Computed values

We ran r2SCAN on ordered Na2CuP0.5Sb0.5 [Amm2] and found that its E_f is -0.41 eV per atom.
When BaPt2As [I-42d] is calculated with PBEsol, the E_f is -0.71 eV per atom.
Experiment gives CaHfO3 (Pnma) a formation enthalpy of -433 kcal/mol (298 K). We ran HSE06 on CaHfO3 (calcium hafnate) [Cmcm] (remark: doubtful: two programs disagree under PBEsol) and found that its E_f is -3.40 eV per atom.
When CaLaRhPt [Amm2] is calculated with optB88-vdW (remark: doubtful: it includes the strain energy of another functional's geometry), the E_f is -0.90 eV per atom.
When AgHg2InTeSe3 [Cm] is calculated with LDA (remark: doubtful: it includes the strain energy of another functional's geometry), the E_f is -0.24 eV per atom.
We ran LDA on ordered Mg0.5Zn0.5Y2O4 [F-43m] (remark: doubtful: it includes the strain energy of another functional's geometry) and found that its E_f is -3.34 eV per atom.
We ran mBEEF on C15 TaCo2 and found that its E_f is -0.15 eV per atom.
When CaAuAs [P-62m] is calculated with r2SCAN (remark: doubtful: it includes the strain energy of another functional's geometry), the E_f is -0.92 eV per atom.
We ran HSE06 on RbNiAsF6 [P3] and found that its E_f is -2.37 eV per atom.
When LiAlI4 (lithium tetraiodoaluminate) [I-4] is calculated with r2SCAN, the E_f is -1.17 eV per atom.
When Ca2Ga2In [Immm] is calculated with HSE06, the E_f is -0.43 eV per atom.
When PbAg2SiS3Se [P1] is calculated with PBEsol, the E_f is -0.41 eV per atom.